Calculated properties

## wollastonite (CaSiO3) (space group P-1), B substituting for Si (site 2 of 3), 1 in 6
PBEsol results
theoretical widest band gap in the vicinity of the Fermi level: 4.396 eV
theoretical energy gap between occupied and unoccupied states: 0.394 eV

## VGeSn (space group Fdd2, No. 43), (010) facet, slab thickness = 9.0 Å
PBEsol results
E_surf: 1.16 J/m2

## gallium telluride (GaTe) (space group P-3m1, No. 164), cadmium at the gallium position, 1 of 18 replaced
PBE results
D(E) averaged from about 0.4 eV below to about 0.4 eV above EF: 0.302 states/eV per atom

## Ti2SnO6 (space group C222, No. 21)
SevenNet-l3i5 (machine-learned potential) results
cell volume per atom: 21.6 Å³ per atom